Calculated properties

r2SCAN meta-GGA gives Nb1 Ni1 Te5 (Cmcm, No. 63) (r2SCAN structure, axes a < b < c) (remark: without dispersion, so weakly bound layers or chains may lie too far apart) an areal ballistic conductance for transport normal to the (001) plane of 0.210 ×10¹⁵ S/m², an areal ballistic conductance for transport normal to the (100) plane of 0.283 ×10¹⁵ S/m², an areal ballistic conductance for transport normal to the (010) plane of 0.0660 ×10¹⁵ S/m², an areal ballistic conductance for transport normal to the (110) plane of 0.274 ×10¹⁵ S/m², an areal ballistic conductance for transport normal to the (101) plane of 0.281 ×10¹⁵ S/m² and an areal ballistic conductance for transport normal to the (011) plane of 0.150 ×10¹⁵ S/m².

r2SCAN-D4/SMD//B3LYP-D4 gives the aqueous oxidation of the Ge-H bond of GeH(GeH3)2-H (a cluster model of germanium) by H2O2 with HCl (3 further explicit waters, etchant at 1 mol/L, its parts already together, one-step oxidation) (remark: this method missed its lab check) a Gibbs free energy of the reactant complex relative to the separated reactants at 25 °C of 27.5 kJ mol⁻¹, a ΔG(separated reactants → TS, 25 °C) for concerted formation of Ge–O and H–O and cleavage of Ge–H and O–O of 74.1 kJ mol⁻¹ and a ΔG(separated reactants → product complex) at 25 °C of -354.1 kJ mol⁻¹.

HSE06 ΔSCF on r2SCAN+rVV10 geometries gives a surface O atom (bonded to 2 Hf, and to Hf of the adsorbate; 0.7 Å below the adsorbate-free surface's top heavy atom) beside the adsorbed product of the step O-H* + O-Hf(NEt2)3* → (O)2Hf(NEt2)2* + HNEt2 (earlier: Hf(NEt2)4 binds at O-H and loses NEt2 as HNEt2) on hydroxylated (1̄11) surface of monoclinic HfO₂ with 2.3 terminal and 2.3 bridging OH groups per nm² (coverage 0.76 per nm²) (remark: its lab check passed, but had no case like this; the product may have lower forms) an O 1s core-electron binding energy (CEBE) from the adsorbate-free substrate's vacuum level on a scale anchored to one measured line of 534.78 eV and a ΔE_B(O 1s) relative to the substrate line of -0.41 eV.

transition-state theory on r2SCAN+rVV10 (no better than guessing on published processes) predicts that the initial uptake of bis(cyclopentadienyl)dihydridomolybdenum with no inhibitor on clean (111) surface of platinum in comparison with amorphous SiO₂ bearing 4.1 OH per square nanometer (precursor at 10 Pa) (remark: this method missed its lab check on sticking probabilities; first steps on ideal surfaces, not a film's selectivity; one patch of a glass that a learned potential made; the limits are for a further step that takes 1 s or no time; the slab has a lower form; this approach missed its lab check on selectivity; uptake on Pt(111) may be too high; uptake on SiO2 may be too high) has a lower bound on log10(r_uptake on Pt(111) / r_uptake on SiO₂) at 150 °C of 0.0, a lower bound on log10(r_uptake on Pt(111) / r_uptake on SiO₂) at 250 °C of 4.7, an orders of magnitude by which uptake on Pt(111) is faster than on SiO₂ at 150 °C, upper limit of 7.5 and an orders of magnitude by which uptake on Pt(111) is faster than on SiO₂ at 250 °C, upper limit of 6.9.